## CaIn2GeO6 in R-3
DFT (PBEsol) results
elastic tensor component C33: 116.0 GPa
elastic tensor component C44: 41.34 GPa
Poisson's ratio (Voigt–Reuss–Hill average): 0.255
polycrystalline longitudinal sound velocity: 5.754 km/s
transverse acoustic velocity v_T in polycrystalline form: 3.302 km/s
Debye characteristic temperature from elastic data: 461.5 K

## C4Cl2F6Te in C2/c, #15
HSE06+D3(BJ) results
ΔH_f: -0.86 eV atom⁻¹

## PtCuGaZn in F-43m
MACE-MPA-0 (machine-learned potential) results
lowest zone-center optical phonon frequency (negative if imaginary): 88.26 cm⁻¹

## HfV3Pb2C2 in P3m1, #156
PET-OMAD-S (machine-learned potential) results
bulk modulus B_0: 132 GPa